Q: What does CAM-B3LYP give for monoclinic Sc3RbCu2O6 (C2/m, monoclinic)?
A: The optical transition energy (median) is 12.28 eV.

Task: estimate the PBEsol result for tetragonal In2AlGaS4 (I-42m, tetragonal).
Answer: formation enthalpy -0.67 eV atom⁻¹